Simulation summary

reaction Ru(Me-amd)2(CO)2* → Ru(Me-amd)(CO)2* + Me-amd* on Ru(0001) precovered with 5.0 O per nm², 1.59 nm² cell, Me-amd: N,N'-dimethylacetamidinate
functional: RPBE//rev-vdW-DF2
remark: the reactant is unbound in this method, so this means little
intrinsic activation energy of the surface step, from the adsorbed reactant: 0.41 eV

α-quartz SiO₂ in No. 154, interstitial sodium adjacent to a substitutional carbon impurity at the silicon site (Naᵢ–C_Si), charge 0, spin 1/2, about C1 symmetry, nucleus: O with 1 C at 1.37 Å, 1 Si at 1.65 Å and 1 Na at 2.77 Å, 1.37 Å from the atom with the most spin
functional: HSE06
integrated p spin density inside the atomic PAW sphere: 0.059 electrons

Zr substituting for one Co atom at a depth of 4.3 Å in Co/Si-terminated CoSi(100)
functional: RPBE on rescaled rev-vdW-DF2 geometries
remark: the same calculation in rev-vdW-DF2 missed its lab check on pure metals; the clean slab may be magnetic
formation energy of substitutional Zr on the Co site, referenced to solid Zr and ferromagnetic solid Co: 2.80 eV

wurtzite CdS in No. 186, interstitial silver (Agᵢ), chemical potentials referenced to the elemental phases
functional: rev-vdW-DF2 with HSE06 band edges
remark: a lower state may be missing; not checked against measurements
formation energy with the Fermi level at midgap: 0.87 eV
q minimizing the formation energy E_f(q) at E_F = E_g/2 above the VBM: 1 e

bixbyite Y₂O₃, substitutional aluminum impurity at the yttrium site (Al_Y), charge +2, spin 1, on the Y site with 6 O at a mean 2.28 Å, about C2 symmetry, nucleus: Al with 4 O at 1.82 to 1.86 Å, part of the defect, 2.89 Å from the atom with the most spin
functional: PBEsol on HSE06 geometries
²⁷Al nuclear quadrupole coupling constant (NQCC): -2.00 MHz
integrated spin magnetization in the atom's Voronoi volume: -0.007 electrons

3-atom Al cluster on the bare GaN(101̄0) surface, most stable configuration found, no reaction with the surface
functional: r2SCAN+rVV10
remark: this method missed its lab check; the intact adatom is only metastable; the program warned about an electronic state
binding energy per atom relative to isolated adatoms (positive = bound): 0.43 eV
reaction energy for cluster(N) → cluster(N−1) + isolated adatom, all adsorbed: 0.66 eV

(0001)-oriented β-Si₃N₄ with 6.0 NH₂ and 6.0 NH surface species per nm², band of the antisymmetric C-H stretch of CH3 bonded to N (the lower in wavenumber of 2 such; 4 modes per cell) at the reacting site before the step N-Hf(NH2)(NMe2)2* + NH3 → N-Hf(NH2)2(NMe2)* + HNMe2 (earlier: Hf(NMe2)4 binds at N-H and loses NMe2 as HNMe2, then NH3 replaces the grafted group's NMe2 with NH2, releasing HNMe2), 1.5 nm² per periodic cell
functional: rev-vdW-DF2
average length of the stretching bonds: 1.113 Å

Al vacancy near the interface of SiO₂ on polar Al₀.₂₅Ga₀.₇₅N surfaces, Al₀.₂₅Ga₀.₇₅N side of interface 1 (metal face (0001), against SiO₂), 3.1 Å deep, coordinated by 4 N
functional: r2SCAN
remark: one site in one model; one charge is only metastable; the defect moves or rebonds away from this site; a broken-symmetry spin state; the same calculation in HSE06 missed its lab check
(+2/+1) charge transition level above the VBM of Al₀.₂₅Ga₀.₇₅N: -0.12 eV

amorphous In-Ga-Zn oxide (In:Ga:Zn = 2:1:3), H atom (neighbours Zn at 1.72 Å (which has 4 O), Zn at 1.81 Å (4 O); nearest O at 2.57 and 2.65 Å; H at 1.59 Å) at two interstitial H from a split H2 (charge 0; as one H on metal and a hydroxyl; the metals nearest to either H are Zn at 1.7 Å, Zn at 1.8 Å, Zn at 2.2 Å, In at 2.6 Å and In at 2.8 Å)
functional: HSE06 on r2SCAN geometries
remark: such values missed their lab check, which had only other elements; a learned potential made the glass
²H quadrupolar coupling constant (C_Q): 0.049 MHz
EFG asymmetry parameter η: 0.35

GaInZnO₄ in No. 160, substitutional cerium impurity at the gallium site (Ce_Ga), ordered approximant, +1 charged defect, excl. free-carrier scattering, directional avg.
functional: r2SCAN + T-matrix and Boltzmann transport
remark: this method missed its lab check on dopants that give free carriers; the defect's scattering is probably a little low; the real, disordered material conducts heat much less well
critical defect concentration for a 10% drop in κ_L at 300 K: 3e+19 per cm³
critical defect concentration for a 50% drop in κ_L at 300 K: 7.6e+20 per cm³

corundum (Al₂O₃), substitutional nitrogen impurity at the oxygen site adjacent to a substitutional germanium impurity at the aluminum site (N_O–Ge_Al), charge -1, spin 1/2, about C1 symmetry, nucleus: Al with 6 O at 1.82 to 1.99 Å, 3.59 Å from the atom with the most spin
functional: DD-PBE0 on HSE06 geometries
remark: this charge is never the stable one
²⁷Al nuclear quadrupole coupling constant (NQCC): -3.41 MHz
integrated spin magnetization in the atom's Voronoi volume: 0.003 electrons

amorphous indium gallium zinc oxide with an atomic ratio of In:Ga:Zn = 5:1:6, O atom (bonded to 1 In and 3 Zn; 3.38 Å from the defect) at interstitial H (charge -1; as H on metal; nearest metals Zn at 1.7 Å, In at 1.9 Å, Zn at 2.2 Å, Zn at 3.3 Å and In at 3.5 Å)
functional: r2SCAN
remark: not checked against measurements; a learned potential made the glass; usually not the lowest form at this charge; without the cell's charged background, about 0.2 eV higher per unit of positive charge; with the core hole its sign may differ
ΔE_B(O 1s, initial state) with respect to the pristine-film O average: -0.16 eV
O 1s BE shift (initial state only, same atom, defective minus pristine): -0.07 eV